DFT results

Calculations on the Σ5 (310)[001] symmetric tilt coincidence-site-lattice boundary in CsCl-type NiAl with Si occupying the Ni site (lowest-energy site, one solute atom per 0.78 nm²) with DFT (r2SCAN) yield a smallest Si-Ni spacing around the Si solute of 2.16 Å, a smallest Si-Al spacing around the Si solute of 2.37 Å and a Voronoi atomic volume of segregated Si of 12.5 Å^3.